Computed values

r2SCAN ΔSCF gives Li on Ga's site next to Sn on Ga's site in wurtzite GaN [P63mc] (charge -1, atom: Li with 4 N at 2.00 to 2.05 Å, part of the defect) (remark: such values missed their lab check, which had only other elements) a Li 1s binding energy minus that of lithium substituting for gallium in charge state -2 of 0.42 eV, an initial-state component of the Li 1s XPS chemical shift, referenced to lithium substituting for gallium in the -2 charge state of 0.42 eV and a Li 1s XPS shift due to final-state effects (referenced to lithium substituting for gallium in the -2 charge state) of 0.00 eV.
rev-vdW-DF2 gives the loss of one H atom from adsorbed N2H4 to the Mo(110) surface, leaving NH2NH* and H*, at a N(CH3)2 precoverage of 4.5 per nm² (1.12 nm² surface supercell) (remark: this method missed its lab check on clean surfaces' barriers; the layer rearranges into a higher form than its reference, and a lower one may exist) an Ea from the adsorbed reactant of 0.45 eV, a reverse activation barrier from the separately adsorbed products of 1.76 eV and a change in apparent activation energy relative to the clean surface, both measured from the gas phase of 0.91 eV.
HSE06 on r2SCAN geometries gives an In atom (bonded to 5 O; to 6 O without the defect; 3.83 Å from the defect) at interstitial H (charge +1; as a hydroxyl; nearest metals Ga at 2.2 Å, In at 2.6 Å, In at 3.0 Å, Ga at 3.1 Å and In at 3.2 Å) in amorphous In-Ga oxide (In:Ga = 3:1) (remark: such values missed their lab check, which had only other elements; a learned potential made the glass) a quadrupole coupling constant C_Q of ¹¹⁵In of 221 MHz.
r2SCAN on r2SCAN+rVV10 geometries gives a surface O atom (bonded to 2 Hf, and to Hf of the adsorbate; 2.2 Å below the adsorbate-free surface's top heavy atom) beside the adsorbed product of the step O-H* + O-Hf(NMe2)3* → (O)2Hf(NMe2)2* + HNMe2 (earlier: Hf(NMe2)4 binds at O-H and loses NMe2 as HNMe2) on amorphous HfO2 with 6.7 OH groups/nm² (coverage 0.84 × 10¹⁴ cm⁻²) (remark: one small patch, and a learned potential made the glass; the product may have lower forms) an O Bader charge (ground state) of -1.28 e and an O Bader charge (core-hole state, incl. hole charge) of -0.77 e.
harmonic transition-state theory on r2SCAN+rVV10//rev-vdW-DF2 gives the reaction Ti(CH3)Cp2* → Ti(CH3)(Cp)* + (Cp)* on Si/Ti-terminated C54-TiSi2(131) (axes a < b < c) (remark: the same calculation in rev-vdW-DF2 missed its lab check on barriers) a log10(k_rev/s⁻¹) at 300 °C, per site at unit coverages of -2.4.
hybrid DFT (HSE06) gives the complex formed by Ti incorporated on the Si sublattice and a vacancy on the C sublattice in 4H-SiC [#186] (lowest formation energy configuration for each q) (remark: the spin is unsure; not checked against measurements) a formation energy relative to the unstrained crystal at -1.5% hydrostatic volume strain, defect charge 0 of 1 meV, a formation energy relative to the unstrained crystal at +1.5% hydrostatic volume strain, defect charge 0 of -11 meV, a change in defect formation energy at -2% biaxial strain in the (001) plane for charge state 0 of -221 meV, a change in defect formation energy at +2% biaxial strain in the (001) plane for charge state 0 of 72 meV, a change in defect formation energy at -1% strain under uniaxial stress along [100] for charge state 0, most favorable orientation of -114 meV and a change in defect formation energy at +1% strain under uniaxial stress along [100] for charge state 0, most favorable orientation of -13 meV.
HSE06 on r2SCAN geometries gives an O atom (neighbours Zn at 1.92 Å (which has 4 O), In at 2.04 Å (5 O), In at 2.13 Å (6 O); 3.05 Å from the defect) at an O vacancy holding one H (charge -1; as H on metal; the missing O was bonded to 3 In and 1 Zn; nearest metals In at 1.8 Å, In at 2.3 Å, Zn at 2.7 Å, In at 3.7 Å and In at 3.8 Å) in amorphous In-Zn-O with In:Zn = 2:1 (remark: such values missed their lab check; a learned potential made the glass; it may ionize in a larger cell; metals trap two of the electrons, and in HSE06 such forms are almost never as stable as charge +1) an oxygen-17 quadrupolar coupling C_Q of 3.69 MHz and an electric field gradient asymmetry parameter of 0.64.
DFT (r2SCAN) gives antipolar orthorhombic (Pbca) ZrO2 with Ge on 6.25% of the cation sites and Sn on 6.25% of the cation sites (stress-free, one quasi-random Zr28Ge2Sn2O64 cell) (remark: not checked against measurements) a relative energy (polar Pca2_1 phase = 0) of 33.5 meV per formula unit.
BEEF-vdW on rev-vdW-DF2 geometries predicts that an ordered monolayer of the alcohol C4H10O (R-OH → RO* + ½ H2, R = butyl) on bare Cu(100) (remark: not checked against measurements; a small difference, which magnifies errors) has a grafting energy per additional molecule between grafting densities of 3.94 and 4.51 nm⁻² (negative = favourable) of -0.9 eV and a grafting energy per additional molecule between grafting densities of 4.51 and 5.26 nm⁻² (negative = favourable) of 0.2 eV.
PBE0-D3(BJ)/SMD//B3LYP-D4 predicts that the aqueous-phase scission of the Si-O linkage by H3PO4 in the Si(CH3)(OH)2-OSiH3 cluster representing a low-κ SiCOH dielectric (6 extra explicit H2O, [etchant] = 1 M, associative pathway) (remark: this method missed its lab check) has a Gibbs free energy barrier at 25 °C (largest rise from the reactants or any preceding minimum) of 71.1 kJ/mol and a common logarithm of the transition-state theory (TST) rate per bond per second in 1 molar etchant at 25 °C of 0.3.
ωB97M-V/SMD//B3LYP-D4 predicts that the second TS in the aqueous Ga-O bond-breaking reaction between H3PO4 and the Ga(OH)F(H2O)-OGa(OH)2(H2O) cluster model of Ga2O3 (3 further explicit waters, etchant at 1 mol/L, a path on which the metal first binds the new group; at this point: Ga-O breaks) has a Ga-O Wiberg bond order (bond to the leaving group) of 0.08.
PBE0-D3(BJ)//ωB97X-D3(BJ) predicts that the reactant complex of the gas-phase protolysis W(NH2)Cl4 + NH3 → W(NH2)2Cl3 + HCl (doublet) (remark: not checked against measurements; strong spin-orbit coupling is left out) has a H − H(separated reactants) at 298 K of -102.8 kJ/mol.
hybrid DFT (HSE06) predicts that a Si dangling bond (backed by two Si and one Ge) with added F near the interface of SiO2 on Si0.5Ge0.5(001) strained to Si (0.8 Å into the Si0.5Ge0.5 from interface 2) (remark: one site in one model) has a total spin magnetisation in charge state 0 of 0.00 μB, a distance from the F atom to its nearest bonded neighbor, Si, in the 0 charge state of 1.608 Å and an IAO charge on the fluorine atom (q = 0) of -0.53 e.
DFT (r2SCAN) gives a Zn atom (bonded to 4 O; 3.46 Å from the defect) at an O vacancy holding one H (charge +1; as H on metal; the missing O was bonded to 4 In; nearest metals In at 2.1 Å, In at 2.2 Å, In at 2.4 Å, In at 2.7 Å and Zn at 3.0 Å) in amorphous In-Ga-Zn oxide (In:Ga:Zn = 2:1:3) (remark: such values missed their lab check; a learned potential made the glass) a C_Q (e²qQ/h) of ⁶⁷Zn of -26.0 MHz and an electric field gradient asymmetry parameter of 0.60.
DFT (r2SCAN) gives a Ga atom (bonded to 5 O at 1.86 to 2.30 Å) in a-In–Ga–Zn–O with cation ratio In:Ga:Zn = 3:2:1 (undefected host, quenched structure no. 3) (remark: such values missed their lab check; a learned potential made the glass) a gallium-71 quadrupolar coupling C_Q of 12.1 MHz and an electric field gradient asymmetry parameter of 0.88.
LAK on r2SCAN geometries gives InAlP2:Cd (P-4m2, 12.5% of Al sites, [Cd] = 1.4×10²¹ cm⁻³) (ordered alloy supercell, periodic charge-neutral doping, pristine r2SCAN lattice constants, SOC not included) (remark: not checked against measurements; the band is ill-defined at some k-points; the mass is rough, as the band is strongly mixed) a band velocity renormalization v/v_undoped at the Fermi surface (corrected for Brillouin-zone folding) of 1.02.
hybrid DFT (HSE06) predicts that Zr incorporated on the In sublattice in ordered In0.5Al0.5P [#115] (Δμi = 0 for all elements, relative to the elemental phases) (remark: a lower state may be missing; a hybrid suits this metal reservoir poorly; not checked against measurements) has a defect formation energy at mid-gap of -0.19 eV, a preferred defect charge q with the electron chemical potential at mid-gap of 1 e, a formation energy (charge +1, Fermi level at VBM) of -1.32 eV, a formation energy (charge 0, Fermi level at VBM) of 0.15 eV and a formation energy (charge -1, Fermi level at VBM) of 2.41 eV.
DD-PBE0 + transition-state theory with r2SCAN prefactors gives interstitial H in a non-crystalline In-Ga-Zn mixed oxide (In:Ga:Zn = 3:1:2 by moles of metal) (number of atoms: 168, sample index: 2) (remark: a learned potential made the glass; the activation energy is too high, to judge by measurements) a log10 D (cm²/s) at 100 °C, q = +1 of -20.8, a log10 D (cm²/s) at 200 °C, q = +1 of -16.6, a log10 D (cm²/s) at 300 °C, q = +1 of -13.9 and a log10 D (cm²/s) at 400 °C, q = +1 of -12.0.
r2SCAN-D4//ωB97X-D3(BJ) gives the gas-phase protolysis HfF4 + H2O2 → Hf(OOH)F3 + HF (remark: the same calculation in ωB97M-V missed its lab check on transition metals' reaction enthalpies) a ΔHr(T = 298 K) of 27.1 kJ/mol.
r2SCAN+rVV10 gives the reaction Mo(CO)6 → Mo(CO)5* + CO* (dissociative adsorption) on clean (110) surface of Ta (surface cell area 1.23 nm²) (remark: the saddle covers only a later part of the step; the saddle may be that of another motion) a QTAIM (Bader) charge of the reacting Ta atom at the transition state of 0.41 e, a QTAIM (Bader) charge of the reacting Mo atom at the transition state of 1.25 e and a QTAIM (Bader) charge of the reacting C atom at the transition state of -0.36 e.
HSE06 (partly with r2SCAN force constants) + T-matrix and Boltzmann transport gives interstitial Fe in α-Al2O3 [R-3c] (charge +1, 3 unpaired electrons, no free-carrier scattering, 1e20 defects/cm³, averaged over directions) (remark: the same calculation in r2SCAN missed its lab check on dopants that give free carriers; the defect's scattering is probably a little low; leaves out scattering by the defect's spin or reorientation) a 200 K lattice thermal conductivity of 42.9 W/mK, a 400 K lattice thermal conductivity of 20.2 W/mK and a 600 K lattice thermal conductivity of 13.9 W/mK.
r2SCAN on HSE06 geometries gives the complex formed by La incorporated on the Zr sublattice and W incorporated on the Hf sublattice in ordered Hf0.5Zr0.5O2 [#7] (polar orthorhombic phase, Hf and Zr in alternate (001) planes, charge 0, spin 1/2, about C1 symmetry, nucleus: O with 1 W at 2.09 Å, 2 Zr at 2.15 to 2.37 Å and 1 Hf at 2.22 Å, 2.09 Å from the atom with the most spin) (remark: in a test radical the isotropic part was over 25% off the all-electron value) an isotropic hyperfine interaction with the oxygen-17 nucleus of -4.05 MHz and an A_dip(¹⁷O) (A∥ = A_iso + 2A_dip) of -4.61 MHz.
PBEsol ΔSCF on HSE06 geometries gives an N atom (bonded to 3 Ga at 1.85 to 1.86 Å; 0.0 Å from the defect's centre; 1.1 Å into the GaN from the interface at the N face (000-1) of GaN) at an N dangling bond (backed by three Ga) (charge -1; 1.1 Å into the GaN from the interface at the N face (000-1) of GaN) in a stack of HfO2 layer on the (0001) surface of GaN (remark: atoms' shifts narrowly missed their lab check; one small model of the interface) a N 1s core-level shift relative to the mean binding energy inside defect-free GaN of -1.65 eV, a nitrogen 1s chemical shift excluding final-state screening, referred to the average photoemission line inside the GaN without the defect of -1.61 eV and a N 1s CLS, final-state term (zero at the mean line inside defect-free GaN) of -0.04 eV.
DFT (LDA) predicts that perovskite SrZrO3 with 1 N and 1 F both substituting for O per 8 formula units (most stable configuration found, fully relaxed, P1 symmetry, pseudocubic a ≤ b ≤ c) (remark: not checked against measurements; includes local shifts around the defects) has a mean polar off-centring of zirconium along the a axis of 0.010 Å, an avg. Zr polar shift ∥ b of 0.007 Å and a c component of the average Zr polar displacement of 0.001 Å.